DFT results

* one argon atom introduced into the amorphous Ta$_{4}$N$_{5}$ structure, in one cell, at the most stable site, with nearby atoms N 2.53, N 2.57, Ta 2.58, N 2.69, N 2.70, N 2.77, N 2.86, Ta 3.00, Ta 3.05, Ta 3.12 Å away: DFT-r2SCAN (remark: a learned potential made the glass) vibrational frequency of Ar in the fixed host (lowest of three modes) 173 cm⁻¹, vibrational frequency of Ar in the fixed host (middle of three modes) 223 cm⁻¹, vibrational frequency of Ar in the fixed host (highest of three modes) 302 cm⁻¹
* one argon atom introduced into the amorphous W$_{2}$N structure, in one cell, at the most stable site, with nearby atoms W 2.63, N 2.65, N 2.70, N 2.70, N 2.77, N 2.80, N 2.85, W 3.04, W 3.09, W 3.26, W 3.30, W 3.32, W 3.33 Å away: DFT-r2SCAN (remark: a most stable site has a host atom moved to another place, and a lower one may have been missed; a learned potential made the glass) vibrational frequency of Ar in the fixed host (lowest of three modes) 173 cm⁻¹, vibrational frequency of Ar in the fixed host (middle of three modes) 242 cm⁻¹, vibrational frequency of Ar in the fixed host (highest of three modes) 272 cm⁻¹